At the rev-vdW-DF2 level, the (11-20) surface of trigonal TaNbN [No. 156] (4.6 Å film) (remark: doubtful: it includes the strain energy of another functional's geometry) shows a surface energy of 2.98 J/m².

According to PET-OMat-S+D3(BJ) (machine-learned potential), the (11-20) surface of Zn2SSe [P3m1] (3.9 Å film) has a surface energy of 0.48 J/m².

At the DFT-LDA level, the (110) surface of chalcopyrite copper gallium diselenide [No. 122] (8.0 Å film) (remark: doubtful: it includes the strain energy of another functional's geometry) shows a surface energy of 0.57 J/m².

According to GGA-PBE, the (11-20) surface of trigonal Sn3CGe2 [No. 156] (8.1 Å film) (remark: doubtful: it includes the strain energy of another functional's geometry) has a surface energy of 0.44 J/m².

At the GGA-PBE level, the (110) surface of L10 FePt [P4/mmm] (5.7 Å film) (remark: doubtful: it includes the strain energy of another functional's geometry) shows a surface energy of 2.11 J/m².

At the PET-OMAD-S (machine-learned potential) level, the (110) surface of cubic indium nitride (14.3 Å film) shows a surface energy of 1.45 J/m².

At the SevenNet-l3i5 (machine-learned potential) level, the (110) surface of orthorhombic TiTaSi4 [No. 22] (6.2 Å film) shows a surface energy of 2.29 J/m².

According to GGA-PBEsol, the (100) surface of tetragonal La2Ni2In [No. 127] (11.3 Å film) has a surface energy of 1.21 J/m².

According to GGA-PBEsol, the (110) surface of cubic Li2PdGa [No. 216] (6.4 Å film) has a surface energy of 1.07 J/m².

At the GGA-PBEsol level, the (100) surface of monoclinic Zn5S3Te2 [No. 5] (17.8 Å film) shows a surface energy of 0.75 J/m².

At the MACE-MPA-0 (machine-learned potential) level, the (001) surface of orthorhombic Co3Cu2 [No. 71] (19.0 Å film) shows a surface energy of 1.59 J/m².

At the GGA-PBE level, the (10-10) surface of trigonal TaMoN2 [No. 164] (5.0 Å film) shows a surface energy of 1.84 J/m².

According to GGA-PBEsol, the (001) surface of B20 RuGe (7.2 Å film) has a surface energy of 1.94 J/m².

At the GGA-PBE level, the (100) surface of Zr2SiGe [Pmn21] (3.8 Å film) (remark: doubtful: it includes the strain energy of another functional's geometry) shows a surface energy of 1.66 J/m².

At the GGA-PBE level, the (100) surface of monoclinic W3Ge2Si4 [No. 12] (8.0 Å film) shows a surface energy of 2.00 J/m².

According to PBEsol+D3(BJ), the (0001) surface of low quartz (silica) (16.4 Å film) (remark: doubtful: it includes the strain energy of another functional's geometry) has a surface energy of 2.44 J/m². As measured, SiO2 (quartz, P3121) has a mean surface energy of 0.78 J/m² (powder).